DFT results

| Formula | Space group | System | Method | Atomic volume [Å³ per atom] |
|---|---|---|---|---|
| Ru4Pt2NiAl7 | P4mm | ε_[110] = -0.8%, uniaxial | MACE-MPA-0 (machine-learned potential) | 14 |